Calculated properties

copper [Fm-3m], Br adatom on the (111) surface, unreconstructed stepped (332) surface, 11.7 Å wide terraces, close-packed B steps with triangular microfacets, Br adsorbed in hcp hollows at the step every 7.6 Å, each bound to 1 edge Cu and 2 terrace Cu; PBEsol; height above the unrelaxed step edge 1.95 Å; offset from the unrelaxed step edge towards the lower terrace -1.29 Å; shortest Br-Cu distance 2.42 Å